Relaxed structures from a DFT study of CH2OH adsorbed on Ru(10-15) precovered with 1.2 dmbd per nm²

They can include metastable forms and reference structures, such as a clean host or a free molecule. Learned potentials proposed many of the starting structures, and made any amorphous part.

A slab (C13H23ORu100), relaxed in rev-vdW-DF2 with the first 50 atoms held:
137
Lattice="14.2115 0 0 -6.4626 11.9131 0 0 0 25" pbc="T T F"
Ru 7.378 0.919 6
Ru 6.086 3.301 6
Ru 4.793 5.684 6
Ru 3.501 8.067 6
Ru 2.208 10.449 6
Ru 0.273 0.148 6.134
Ru -1.02 2.53 6.134
Ru -2.312 4.913 6.134
Ru -3.605 7.296 6.134
Ru -4.897 9.678 6.134
Ru 4.793 1.058 6.803
Ru 3.501 3.441 6.803
Ru 2.208 5.824 6.803
Ru 0.916 8.206 6.803
Ru -0.377 10.589 6.803
Ru 11.899 0.287 6.937
Ru 10.607 2.67 6.937
Ru 9.314 5.053 6.937
Ru 8.022 7.435 6.937
Ru 6.729 9.818 6.937
Ru 2.208 1.198 7.607
Ru 0.916 3.581 7.607
Ru -0.377 5.963 7.607
Ru -1.669 8.346 7.607
Ru -2.962 10.729 7.607
Ru 9.314 0.427 7.741
Ru 8.022 2.81 7.741
Ru 6.729 5.192 7.741
Ru 5.437 7.575 7.741
Ru 4.144 9.957 7.741
Ru -0.377 1.338 8.411
Ru -1.669 3.72 8.411
Ru -2.962 6.103 8.411
Ru -4.254 8.485 8.411
Ru -5.547 10.868 8.411
Ru 6.729 0.567 8.544
Ru 5.437 2.949 8.544
Ru 4.144 5.332 8.544
Ru 2.852 7.714 8.544
Ru 1.559 10.097 8.544
Ru 11.25 1.477 9.214
Ru 9.957 3.86 9.214
Ru 8.665 6.242 9.214
Ru 7.372 8.625 9.214
Ru 6.08 11.008 9.214
Ru 4.144 0.706 9.348
Ru 2.852 3.089 9.348
Ru 1.559 5.471 9.348
Ru 0.267 7.854 9.348
Ru -1.026 10.237 9.348
Ru 8.667 1.619 10.02
Ru 7.378 4.005 10.011
Ru 6.091 6.382 10.01
Ru 4.798 8.766 10.018
Ru 3.501 11.149 10.025
Ru 1.561 0.849 10.122
Ru 0.279 3.23 10.12
Ru -1.017 5.619 10.117
Ru -2.309 7.993 10.116
Ru -3.61 10.377 10.112
Ru 6.074 1.756 10.792
Ru 4.787 4.141 10.793
Ru 3.494 6.526 10.79
Ru 2.21 8.904 10.762
Ru 0.911 11.279 10.78
Ru 11.881 3.366 10.949
Ru 10.591 5.746 10.949
Ru 8.014 10.516 10.933
Ru 13.177 0.989 10.959
Ru 9.302 8.125 10.952
Ru -0.395 9.035 11.619
Ru -1.704 11.421 11.612
Ru 10.58 1.108 11.718
Ru 3.48 1.882 11.652
Ru 9.293 3.499 11.73
Ru 2.182 4.265 11.661
Ru 8.01 5.882 11.729
Ru 0.894 6.671 11.655
Ru 6.707 8.271 11.718
Ru 5.415 10.651 11.722
Ru -0.409 4.407 12.336
Ru -1.706 6.798 12.346
Ru -2.964 9.185 12.319
Ru -4.285 11.554 12.329
Ru 0.862 2.015 12.352
Ru 7.991 1.251 12.465
Ru 6.68 3.613 12.475
Ru 5.388 6 12.47
Ru 4.096 8.382 12.474
Ru 2.811 10.766 12.47
Ru 12.565 2.23 13.124
Ru 11.352 4.584 13.125
Ru 10.013 7 13.128
Ru 8.737 9.335 13.148
Ru 4.194 3.814 13.227
Ru 2.917 6.187 13.228
Ru 7.43 11.73 13.151
Ru 5.468 1.455 13.265
Ru 1.576 8.555 13.295
Ru 0.269 10.947 13.293
H 10.501 1.672 14.422
H 5.905 8.727 14.837
O 11.214 2.197 14.875
C 10.769 3.6 14.884
H 9.681 3.63 15.043
C 5.989 0.033 15.14
H 6.867 7.264 15.08
C 9.295 8.337 15.076
C 8.045 9.075 15.146
H -1.589 9.48 15.078
H 5.897 10.804 15.16
C 6.864 11.317 15.176
H 9.197 7.25 15.285
H -0.734 7.958 15.346
C 0.59 9.676 15.335
C 8.072 10.536 15.256
H 6.114 1.098 15.436
C 6.763 8.315 15.39
C 1.751 8.812 15.425
H -3.974 10.867 15.445
C 0.714 11.13 15.365
H 2.888 11.35 15.371
H -1.458 11.55 15.409
H -4.007 8.766 15.503
H 8.439 0.949 15.569
C -0.751 9.022 15.624
H 1.489 0.392 15.709
H 13.313 0.353 15.723
H 11.31 4.073 15.719
H 2.713 9.25 15.703
C 1.989 11.792 15.828
H 1.579 7.833 15.889
C -4.926 11.218 15.865
H 6.521 8.341 16.469
H -0.96 9.097 16.708
H 2.087 11.703 16.926
H -4.912 11.023 16.954

A slab (C13H23ORu100), relaxed in rev-vdW-DF2 with the first 50 atoms held:
137
Lattice="14.2115 0 0 -6.4626 11.9131 0 0 0 25" pbc="T T F"
Ru 7.378 0.919 6
Ru 6.086 3.301 6
Ru 4.793 5.684 6
Ru 3.501 8.067 6
Ru 2.208 10.449 6
Ru 0.273 0.148 6.134
Ru -1.02 2.53 6.134
Ru -2.312 4.913 6.134
Ru -3.605 7.296 6.134
Ru -4.897 9.678 6.134
Ru 4.793 1.058 6.803
Ru 3.501 3.441 6.803
Ru 2.208 5.824 6.803
Ru 0.916 8.206 6.803
Ru -0.377 10.589 6.803
Ru 11.899 0.287 6.937
Ru 10.607 2.67 6.937
Ru 9.314 5.053 6.937
Ru 8.022 7.435 6.937
Ru 6.729 9.818 6.937
Ru 2.208 1.198 7.607
Ru 0.916 3.581 7.607
Ru -0.377 5.963 7.607
Ru -1.669 8.346 7.607
Ru -2.962 10.729 7.607
Ru 9.314 0.427 7.741
Ru 8.022 2.81 7.741
Ru 6.729 5.192 7.741
Ru 5.437 7.575 7.741
Ru 4.144 9.957 7.741
Ru -0.377 1.338 8.411
Ru -1.669 3.72 8.411
Ru -2.962 6.103 8.411
Ru -4.254 8.485 8.411
Ru -5.547 10.868 8.411
Ru 6.729 0.567 8.544
Ru 5.437 2.949 8.544
Ru 4.144 5.332 8.544
Ru 2.852 7.714 8.544
Ru 1.559 10.097 8.544
Ru 11.25 1.477 9.214
Ru 9.957 3.86 9.214
Ru 8.665 6.242 9.214
Ru 7.372 8.625 9.214
Ru 6.08 11.008 9.214
Ru 4.144 0.706 9.348
Ru 2.852 3.089 9.348
Ru 1.559 5.471 9.348
Ru 0.267 7.854 9.348
Ru -1.026 10.237 9.348
Ru 8.671 1.62 10.014
Ru 7.377 4.002 10.018
Ru 6.087 6.385 10.025
Ru 4.79 8.776 10.018
Ru 3.503 11.152 10.015
Ru 1.559 0.849 10.122
Ru 0.271 3.232 10.112
Ru -1.018 5.622 10.117
Ru -2.308 8 10.121
Ru -3.608 10.382 10.115
Ru 6.074 1.758 10.794
Ru 4.781 4.147 10.776
Ru 3.495 6.528 10.765
Ru 2.209 8.905 10.791
Ru 0.911 11.29 10.796
Ru 9.307 8.118 10.941
Ru 8.007 10.504 10.92
Ru 13.176 0.986 10.963
Ru 11.883 3.365 10.95
Ru 10.592 5.739 10.952
Ru 3.472 1.868 11.616
Ru 2.183 4.266 11.626
Ru 10.593 1.116 11.716
Ru 9.289 3.503 11.73
Ru 8.001 5.877 11.726
Ru 0.909 6.646 11.653
Ru 6.699 8.259 11.708
Ru -0.401 9.034 11.658
Ru 5.428 10.646 11.725
Ru -1.691 11.425 11.654
Ru 0.868 2.025 12.337
Ru -0.405 4.414 12.329
Ru -2.972 9.184 12.32
Ru -4.298 11.567 12.329
Ru -1.711 6.799 12.351
Ru 7.964 1.245 12.48
Ru 6.702 3.634 12.458
Ru 5.382 6.017 12.467
Ru 4.087 8.399 12.476
Ru 2.8 10.781 12.477
Ru 12.575 2.235 13.129
Ru 11.357 4.58 13.127
Ru 10.019 6.998 13.129
Ru 8.705 9.327 13.144
Ru 1.605 8.6 13.227
Ru 0.321 10.966 13.233
Ru 7.443 11.733 13.151
Ru 5.496 1.403 13.27
Ru 4.152 3.783 13.285
Ru 2.863 6.183 13.293
H 10.507 1.66 14.471
H 6.333 8.425 14.832
O 11.235 2.198 14.879
C 10.785 3.601 14.893
C 9.005 8.092 15.002
C 4.65 2.635 15.138
H 1.965 3.026 15.128
H 9.699 3.623 15.061
H 5.471 9.942 15.095
H 8.135 7.465 15.22
C 8.925 9.528 15.249
C 7.62 10.178 15.188
C 4.609 4.079 15.339
C 3.317 4.758 15.339
H 5.953 5.799 15.265
H 9.964 7.635 15.334
C 7.473 11.612 15.296
H 3.791 2.028 15.444
H 5.621 2.17 15.419
H 6.761 4.231 15.429
H 1.159 4.572 15.395
C 3.218 6.202 15.416
C 6.357 9.366 15.4
H -3.982 11.275 15.355
H -3.15 9.719 15.489
H 12.973 0.056 15.679
H 0.574 0.29 15.652
C 2.049 3.984 15.66
H 11.328 4.074 15.726
C 5.872 4.806 15.735
H 4.11 6.779 15.675
C -4.069 10.258 15.765
H 2.309 6.589 15.893
H 6.263 9.127 16.476
H 2.02 3.78 16.747
H 5.905 4.943 16.832
H -4.111 10.333 16.867

A slab (C13H23ORu100), relaxed in rev-vdW-DF2 with the first 50 atoms held:
137
Lattice="14.2115 0 0 -6.4626 11.9131 0 0 0 25" pbc="T T F"
Ru 7.378 0.919 6
Ru 6.086 3.301 6
Ru 4.793 5.684 6
Ru 3.501 8.067 6
Ru 2.208 10.449 6
Ru 0.273 0.148 6.134
Ru -1.02 2.53 6.134
Ru -2.312 4.913 6.134
Ru -3.605 7.296 6.134
Ru -4.897 9.678 6.134
Ru 4.793 1.058 6.803
Ru 3.501 3.441 6.803
Ru 2.208 5.824 6.803
Ru 0.916 8.206 6.803
Ru -0.377 10.589 6.803
Ru 11.899 0.287 6.937
Ru 10.607 2.67 6.937
Ru 9.314 5.053 6.937
Ru 8.022 7.435 6.937
Ru 6.729 9.818 6.937
Ru 2.208 1.198 7.607
Ru 0.916 3.581 7.607
Ru -0.377 5.963 7.607
Ru -1.669 8.346 7.607
Ru -2.962 10.729 7.607
Ru 9.314 0.427 7.741
Ru 8.022 2.81 7.741
Ru 6.729 5.192 7.741
Ru 5.437 7.575 7.741
Ru 4.144 9.957 7.741
Ru -0.377 1.338 8.411
Ru -1.669 3.72 8.411
Ru -2.962 6.103 8.411
Ru -4.254 8.485 8.411
Ru -5.547 10.868 8.411
Ru 6.729 0.567 8.544
Ru 5.437 2.949 8.544
Ru 4.144 5.332 8.544
Ru 2.852 7.714 8.544
Ru 1.559 10.097 8.544
Ru 11.25 1.477 9.214
Ru 9.957 3.86 9.214
Ru 8.665 6.242 9.214
Ru 7.372 8.625 9.214
Ru 6.08 11.008 9.214
Ru 4.144 0.706 9.348
Ru 2.852 3.089 9.348
Ru 1.559 5.471 9.348
Ru 0.267 7.854 9.348
Ru -1.026 10.237 9.348
Ru 8.674 1.618 10.013
Ru 7.379 4.003 10.019
Ru 6.085 6.383 10.026
Ru 4.79 8.771 10.02
Ru 3.501 11.155 10.01
Ru 1.56 0.849 10.111
Ru 0.276 3.229 10.115
Ru -1.018 5.617 10.117
Ru -2.313 7.998 10.123
Ru -3.6 10.375 10.119
Ru 6.074 1.756 10.793
Ru 4.785 4.145 10.775
Ru 3.497 6.526 10.765
Ru 2.204 8.905 10.789
Ru 0.908 11.291 10.794
Ru 13.175 0.976 10.949
Ru 10.599 5.751 10.935
Ru 8.003 10.512 10.948
Ru 11.89 3.358 10.951
Ru 9.298 8.137 10.96
Ru 3.47 1.874 11.617
Ru 2.192 4.27 11.618
Ru 0.914 6.644 11.647
Ru 10.593 1.12 11.729
Ru 9.29 3.507 11.717
Ru 7.999 5.882 11.723
Ru 6.707 8.254 11.717
Ru -0.404 9.031 11.658
Ru 5.415 10.648 11.732
Ru -1.692 11.418 11.655
Ru 0.881 2.028 12.338
Ru -0.373 4.419 12.32
Ru -1.698 6.792 12.33
Ru -4.287 11.555 12.333
Ru -3.015 9.16 12.353
Ru 7.96 1.246 12.475
Ru 6.695 3.634 12.462
Ru 5.38 6.024 12.472
Ru 4.089 8.395 12.481
Ru 2.8 10.777 12.471
Ru 12.602 2.231 13.127
Ru 11.341 4.571 13.145
Ru 8.683 9.373 13.126
Ru 7.476 11.728 13.125
Ru 10.021 6.96 13.153
Ru 1.608 8.6 13.227
Ru 0.316 10.963 13.229
Ru 5.492 1.408 13.265
Ru 4.15 3.787 13.29
Ru 2.853 6.186 13.299
H 6.611 8.82 14.442
H 8.596 3.88 14.78
O 7.335 9.345 14.876
C 6.896 10.75 14.887
C 4.552 2.619 15.142
H 1.863 3.007 15.066
C 11.964 3.611 15.066
H 5.81 10.783 15.055
H 9.584 2.465 15.155
C 10.697 4.316 15.155
H 8.51 5.989 15.156
C 9.462 6.527 15.177
H 11.903 2.52 15.284
H 1.055 4.562 15.29
C 3.209 4.74 15.328
C 10.689 5.777 15.258
H 3.681 2 15.38
C 9.434 3.527 15.4
C 4.498 4.057 15.373
H 5.866 5.76 15.364
H -1.364 6.173 15.43
C 3.114 6.182 15.432
H 5.509 2.148 15.454
H -1.34 4.066 15.467
C 1.929 3.968 15.596
H 6.628 4.182 15.64
H 4 6.749 15.727
H 9.422 7.476 15.724
H -2.403 7.577 15.711
H 7.445 11.221 15.719
C 5.732 4.78 15.851
C -2.323 6.491 15.86
H 2.191 6.565 15.885
H 9.141 3.609 16.464
H 1.853 3.769 16.682
H 5.676 4.947 16.942
H -2.294 6.29 16.947

A slab (C13H23ORu100), relaxed in rev-vdW-DF2 with the first 50 atoms held:
137
Lattice="14.2115 0 0 -6.4626 11.9131 0 0 0 25" pbc="T T F"
Ru 7.378 0.919 6
Ru 6.086 3.301 6
Ru 4.793 5.684 6
Ru 3.501 8.067 6
Ru 2.208 10.449 6
Ru 0.273 0.148 6.134
Ru -1.02 2.53 6.134
Ru -2.312 4.913 6.134
Ru -3.605 7.296 6.134
Ru -4.897 9.678 6.134
Ru 4.793 1.058 6.803
Ru 3.501 3.441 6.803
Ru 2.208 5.824 6.803
Ru 0.916 8.206 6.803
Ru -0.377 10.589 6.803
Ru 11.899 0.287 6.937
Ru 10.607 2.67 6.937
Ru 9.314 5.053 6.937
Ru 8.022 7.435 6.937
Ru 6.729 9.818 6.937
Ru 2.208 1.198 7.607
Ru 0.916 3.581 7.607
Ru -0.377 5.963 7.607
Ru -1.669 8.346 7.607
Ru -2.962 10.729 7.607
Ru 9.314 0.427 7.741
Ru 8.022 2.81 7.741
Ru 6.729 5.192 7.741
Ru 5.437 7.575 7.741
Ru 4.144 9.957 7.741
Ru -0.377 1.338 8.411
Ru -1.669 3.72 8.411
Ru -2.962 6.103 8.411
Ru -4.254 8.485 8.411
Ru -5.547 10.868 8.411
Ru 6.729 0.567 8.544
Ru 5.437 2.949 8.544
Ru 4.144 5.332 8.544
Ru 2.852 7.714 8.544
Ru 1.559 10.097 8.544
Ru 11.25 1.477 9.214
Ru 9.957 3.86 9.214
Ru 8.665 6.242 9.214
Ru 7.372 8.625 9.214
Ru 6.08 11.008 9.214
Ru 4.144 0.706 9.348
Ru 2.852 3.089 9.348
Ru 1.559 5.471 9.348
Ru 0.267 7.854 9.348
Ru -1.026 10.237 9.348
Ru 8.667 1.619 10.02
Ru 7.378 4.005 10.011
Ru 6.091 6.383 10.01
Ru 4.799 8.766 10.018
Ru 3.501 11.149 10.026
Ru 1.561 0.849 10.121
Ru 0.279 3.23 10.12
Ru -1.017 5.619 10.117
Ru -2.309 7.993 10.116
Ru -3.61 10.377 10.112
Ru 6.074 1.756 10.792
Ru 4.787 4.141 10.793
Ru 3.494 6.526 10.79
Ru 2.21 8.904 10.763
Ru 0.911 11.279 10.779
Ru 11.882 3.366 10.949
Ru 10.591 5.745 10.948
Ru 8.014 10.515 10.933
Ru 13.178 0.989 10.959
Ru 9.302 8.124 10.951
Ru -0.395 9.035 11.62
Ru -1.703 11.421 11.612
Ru 10.581 1.108 11.719
Ru 3.48 1.882 11.652
Ru 9.293 3.499 11.729
Ru 2.182 4.266 11.661
Ru 8.011 5.882 11.729
Ru 0.894 6.671 11.655
Ru 6.708 8.271 11.718
Ru 5.417 10.651 11.723
Ru -0.408 4.407 12.335
Ru -1.706 6.798 12.346
Ru -2.964 9.185 12.319
Ru -4.285 11.555 12.328
Ru 0.863 2.015 12.351
Ru 7.991 1.252 12.463
Ru 6.68 3.613 12.475
Ru 5.388 6.001 12.471
Ru 4.097 8.383 12.474
Ru 2.812 10.767 12.47
Ru 12.566 2.23 13.124
Ru 11.351 4.583 13.125
Ru 10.014 7 13.128
Ru 8.738 9.335 13.147
Ru 4.194 3.814 13.228
Ru 2.917 6.187 13.228
Ru 7.433 11.731 13.152
Ru 5.469 1.456 13.266
Ru 1.577 8.556 13.295
Ru 0.271 10.948 13.293
H 10.512 1.665 14.43
O 11.223 2.196 14.877
C 10.771 3.597 14.883
H 5.917 8.753 14.853
H 9.683 3.62 15.04
C 5.999 0.043 15.139
H 6.866 7.281 15.092
C 9.303 8.33 15.074
H -1.578 9.488 15.08
C 8.06 9.08 15.15
H 5.929 10.829 15.194
C 6.901 11.333 15.189
H 9.194 7.244 15.286
C 0.6 9.685 15.335
C 8.103 10.54 15.255
H 6.127 1.108 15.432
H -0.724 7.968 15.357
C 6.773 8.332 15.401
C 1.761 8.82 15.424
H -3.937 10.847 15.418
C 0.724 11.139 15.361
H 2.899 11.358 15.356
H -1.446 11.562 15.417
H -3.994 8.75 15.498
H 8.451 0.958 15.555
C -0.741 9.034 15.629
H 1.547 0.386 15.683
H 13.368 0.372 15.73
H 11.308 4.073 15.719
H 2.724 9.259 15.695
C -4.88 11.213 15.846
C 2.002 11.802 15.817
H 1.59 7.844 15.891
H 6.537 8.362 16.482
H -0.95 9.114 16.713
H -4.857 11.026 16.936
H 2.105 11.716 16.914
